Calculated properties

According to r2SCAN, YScHf2Ag2 in P-1, No. 2 has a density of 8.898 g/cm³, a mean distance to the nearest neighbour of 2.980 Å, a lattice constant a of 6.021 Å, a lattice constant b of 6.021 Å, a lattice constant c of 8.096 Å and a mean distance from Sc to its 12 nearest neighbours of 3.160 Å.